Formula, System, Functional, r(Si–N_leaving) [Å], Magnitude of the imaginary frequency ν‡ [cm^-1]
second transition state in the aqueous cleavage of the Si-N bond of Si(NHSiH3)(NH2)2-NH2 (a cluster model of silicon nitride) by F⁻ with NH4⁺, "3 further explicit waters, etchant at 1 mol/L, its parts already together, associative path; at this point: Si-N breaks", B3LYP-D4/C-PCM, 2.714, 54
the fourth transition state in the aqueous cleavage of the Si-N bond of Si(NH2)(OH)2-NH2 (a cluster model of silicon nitride) by HF with H3PO4, "3 further explicit waters, etchant at 1 mol/L, its parts already together, associative path; at this point: Si-N breaks", B3LYP-D4/C-PCM, 3.026, 181